Calculated properties

## (01-12) Nb4V3Mn11 surface (P-3m1)
r²SCAN results
surface formation energy: 2.42 J/m²

## (11-20) MnTcO3 surface (R3c)
r²SCAN results
surface formation energy: 1.54 J/m²

## (210) HgCoF6 surface (Fm-3m)
r²SCAN results
surface formation energy: 0.33 J/m²

## (11-21) Ti3Mn3Ge2Si surface (P-62m)
r²SCAN results
surface formation energy: 1.83 J/m²

## (101) C11b NbSi2 surface
r²SCAN results
surface formation energy: 2.02 J/m²

## (11-21) Os2TaAl surface (P-3m1)
r²SCAN results
surface formation energy: 3.16 J/m²

## (101) PdHg2Sn surface (Cmce)
r2SCAN+rVV10 results
surface formation energy: 0.60 J/m²

## (101) K6OSe2 surface (Cmce)
r²SCAN results
surface formation energy: 0.27 J/m²

## Zr3O (P63/mcm), (11-22) surface
r²SCAN results
surface formation energy: 1.94 J/m²

## (110) Cr2Mn3H5 surface (I4/mmm)
r²SCAN results
surface formation energy: 1.34 J/m²

## (001) arsenopyrite-type FeAsTe surface
r²SCAN results
surface formation energy: 0.59 J/m²

## Ra2Ba4Au3Sb3 (P-3m1), (11-20) surface
r2SCAN+rVV10 results
surface formation energy: 0.60 J/m²

## Zn2SiO4-III (Pnma), (310) surface
GGA-PBEsol results
surface formation energy: 0.81 J/m²

## Cs2SrCdI6 (P21/c), (101) surface
r2SCAN+rVV10 results
surface formation energy: 0.25 J/m²

## (001) SnPO3Cl3 surface (C2/m)
r²SCAN results
surface formation energy: 0.01 J/m²

## (021) Cd3NiCr8S16 surface (Cc)
r²SCAN results
remark: may be polar
surface formation energy: 0.99 J/m²